bare Ru(0001), inhibitor layer of N,N-dimethylaniline (bound by PhNMe2 → C8H10N* + ½ H2), 1.57 nm² cell, 0.6 molecules per nm²
functional: r2SCAN+rVV10
vacuum level relative to the Fermi level, E_vac − EF: 4.08 eV

CoSi (cobalt monosilicide) (P213), free-standing (100) slab, 0.66 nm thick,, thickness 12 atomic layers, each face terminated by Co and Si and cut 0.87 Å above the subsurface Co/Si layer, ordered N adatoms on the top face only, areal density 5.2 nm⁻²
functional: PBEsol on rescaled r2SCAN geometries
remark: this method missed its lab check on elements' work functions
(Φ_top + Φ_bottom)/2: 4.88 eV

an adlayer of N(CH3)2 on Si-terminated C49-TiSi2(021) (axes a < c < b), 1.36 nm² cell
functional: rev-vdW-DF2
remark: the surface itself rearranges; may be far too high, as forms that rebuild the surface were set aside
electron work function at a surface coverage of 6.6 nm⁻²: 3.02 eV
average Bader charge per adsorbate at a coverage of 6.6 nm⁻²: -0.79 e
electron work function at a surface coverage of 7.4 nm⁻²: 3.07 eV
average Bader charge per adsorbate at a coverage of 7.4 nm⁻²: -0.78 e

layer of Al adatoms on the (211) surface of Rh, slab cell with a surface area of 1.07 nm²
functional: rev-vdW-DF2
electron work function at a surface coverage of 0.9 nm⁻²: 5.03 eV
average Bader charge per adsorbate at a coverage of 0.9 nm⁻²: 1.36 e
electron work function at a surface coverage of 3.7 nm⁻²: 4.79 eV
average Bader charge per adsorbate at a coverage of 3.7 nm⁻²: 1.36 e
electron work function at a surface coverage of 5.6 nm⁻²: 4.76 eV
average Bader charge per adsorbate at a coverage of 5.6 nm⁻²: 1.33 e